First-principles data

When Mg7ZnSe6Te2 (space group Amm2) is calculated with DFT-LDA, the formation energy from the elements is -1.05 eV atom⁻¹.

When AgInCr4Se8 (space group F-43m) is calculated with DFT-LDA, the magnetic moment per atom is 0.85 μB/atom.